| compound | system | method | remark | result |
|---|---|---|---|---|
| SiF3(a) → SiF2(a) + F(a) on the Mo(110) facet | - | harmonic transition-state theory on RPBE//rev-vdW-DF2 | - | log10 of the forward rate constant in s⁻¹ (200 °C) 6.1; log10 of the forward rate constant in s⁻¹ (300 °C) 7.3; log10 of the forward rate constant in s⁻¹ (400 °C) 8.2; log10 of the backward rate constant in s⁻¹ (300 °C, per site at unit coverages) 9.5 |
| SiF* + H* → HF* + Si* step on the Si-terminated (110) facet of Mo3Si | - | harmonic transition-state theory on rev-vdW-DF2 | this method missed its lab check on barriers | log10 of the forward rate constant in s⁻¹ (200 °C, per site at unit coverages) -4.2; log10 of the forward rate constant in s⁻¹ (300 °C, per site at unit coverages) -1.1; log10 of the forward rate constant in s⁻¹ (400 °C, per site at unit coverages) 1.1; log10 of the backward rate constant in s⁻¹ (300 °C, per site at unit coverages) 6.0 |
| Rh(acac)(CO)2* → Rh(CO)2* + acac* on Rh(111) | acac: acetylacetonate | harmonic transition-state theory on r²SCAN+rVV10//rev-vdW-DF2 | the same calculation in rev-vdW-DF2 missed its lab check on barriers; the barrier may be too low, as DFT didn't follow the whole path; DFT didn't follow the whole path; the slab's lower magnetic state isn't used | log10 of the forward rate constant in s⁻¹ (200 °C) 3.4; log10 of the forward rate constant in s⁻¹ (300 °C) 5.2; log10 of the forward rate constant in s⁻¹ (400 °C) 6.4; log10 of the backward rate constant in s⁻¹ (300 °C, per site at unit coverages) 6.7; log10 of the reaction probability per collision from the gas (300 °C) 0.0 |
| COOH* → CO2* + H* on Ru(0001) already carrying 11.8 × 10¹⁴ O adatoms/cm² | 1.02 nm² cell | harmonic transition-state theory on optB88-vdW//rev-vdW-DF2 | the same calculation in rev-vdW-DF2 missed its lab check on clean surfaces' barriers | log10 of the forward rate constant in s⁻¹ (200 °C) -0.9; log10 of the forward rate constant in s⁻¹ (300 °C) 1.6; log10 of the forward rate constant in s⁻¹ (400 °C) 3.3; log10 of the backward rate constant in s⁻¹ (300 °C, per site at unit coverages) -4.1 |
| reaction Ir(cyclo[CCH2CH2CHCHCH2CH2CH])* → Ir* + cyclo[CCH2CH2CHCHCH2CH2CH]* on Ir(111) precovered with 3.9 O per nm² | 1.03 nm² cell | harmonic transition-state theory on rev-vdW-DF2 | this method missed its lab check on clean surfaces' barriers; the saddle has no imaginary mode on a rigid slab; the layer rearranges into a higher form than its reference, and a lower one may exist; the barrier may be too low, as DFT didn't follow the whole path; DFT didn't follow the whole path | log10 of the forward rate constant in s⁻¹ (200 °C) -8.0; log10 of the forward rate constant in s⁻¹ (300 °C) -4.3; log10 of the forward rate constant in s⁻¹ (400 °C) -1.6; log10 of the backward rate constant in s⁻¹ (300 °C, per site at unit coverages) 1.7 |
| reaction W(N(CH3)2)2* → W(CH3NCH2)(N(CH3)2)* + H* on W(110) | - | harmonic transition-state theory on optB88-vdW//rev-vdW-DF2 | the same calculation in rev-vdW-DF2 missed its lab check on barriers | log10 of the forward rate constant in s⁻¹ (200 °C) 3.5; log10 of the forward rate constant in s⁻¹ (300 °C) 5.2; log10 of the forward rate constant in s⁻¹ (400 °C) 6.3; log10 of the backward rate constant in s⁻¹ (300 °C, per site at unit coverages) -0.7 |
| surface reaction CH3CHCH2* → CH2CHCH2* + H* on the Si-terminated IrSi(011) surface (axes b < a < c) | - | harmonic transition-state theory on RPBE//rev-vdW-DF2 | - | log10 of the forward rate constant in s⁻¹ (200 °C) 8.7; log10 of the forward rate constant in s⁻¹ (300 °C) 9.6; log10 of the forward rate constant in s⁻¹ (400 °C) 10.2; log10 of the backward rate constant in s⁻¹ (300 °C, per site at unit coverages) 8.1; log10 of the reaction probability per collision from the gas (300 °C) -6.8 |
| elementary step Al(N(CH3)2)2Cl* → Al(N(CH3)2)2* + Cl* over the Al–Sc-terminated (111) surface of Al3Sc | - | harmonic transition-state theory on rev-vdW-DF2 | this method missed its lab check on barriers | log10 of the forward rate constant in s⁻¹ (200 °C) 9.4; log10 of the forward rate constant in s⁻¹ (300 °C) 10.2; log10 of the forward rate constant in s⁻¹ (400 °C) 10.8; log10 of the backward rate constant in s⁻¹ (300 °C, per site at unit coverages) 8.8; log10 of the reaction probability per collision from the gas (300 °C) 0.0 |
| surface reaction SiFI* → SiI* + F* on the Si-terminated PtSi(011) surface (axes b < a < c) | - | harmonic transition-state theory on RPBE//rev-vdW-DF2 | - | log10 of the forward rate constant in s⁻¹ (200 °C) 4.9; log10 of the forward rate constant in s⁻¹ (300 °C) 6.2; log10 of the forward rate constant in s⁻¹ (400 °C) 7.1; log10 of the backward rate constant in s⁻¹ (300 °C, per site at unit coverages) 1.7 |
| transfer of one hydrogen atom from Si3H8* to the surface, leaving SiH3SiH2SiH2*, on Ni/Si-terminated NiSi(111) with Si preadsorbed at an areal density of 2.6 nm⁻² | 1.16 nm² cell | harmonic transition-state theory on rev-vdW-DF2 | this method missed its lab check on clean surfaces' barriers | log10 of the forward rate constant in s⁻¹ (200 °C) 7.7; log10 of the forward rate constant in s⁻¹ (300 °C) 8.4; log10 of the forward rate constant in s⁻¹ (400 °C) 8.8; log10 of the backward rate constant in s⁻¹ (300 °C, per site at unit coverages) 2.2; log10 of the reaction probability per collision from the gas (300 °C) -3.7 |
| elementary step SiH2CH3* → SiHCH3* + H* over the silicon-terminated (021) facet of C49-phase TiSi2 (axis convention a < c < b) | - | harmonic transition-state theory on rev-vdW-DF2 | this method missed its lab check on barriers | log10 of the forward rate constant in s⁻¹ (200 °C) 9.5; log10 of the forward rate constant in s⁻¹ (300 °C) 10.1; log10 of the forward rate constant in s⁻¹ (400 °C) 10.5; log10 of the backward rate constant in s⁻¹ (300 °C, per site at unit coverages) 9.2 |
| reaction dmap* → CH3N(CH3)CH2C(CH3)O* + H* on Al/Ni-terminated NiAl(110) | dmap: 1-dimethylamino-2-propoxide | harmonic transition-state theory on RPBE//rev-vdW-DF2 | - | log10 of the forward rate constant in s⁻¹ (200 °C) 0.6; log10 of the forward rate constant in s⁻¹ (300 °C) 2.8; log10 of the forward rate constant in s⁻¹ (400 °C) 4.3; log10 of the backward rate constant in s⁻¹ (300 °C, per site at unit coverages) 9.3 |
| SiH3I(a) → SiH2I(a) + H(a) on the Cu(111) facet | - | harmonic transition-state theory on RPBE//rev-vdW-DF2 | the reactant is unbound in this method, so this means little | log10 of the forward rate constant in s⁻¹ (200 °C) 13.0; log10 of the forward rate constant in s⁻¹ (300 °C) 13.0; log10 of the forward rate constant in s⁻¹ (400 °C) 13.1 |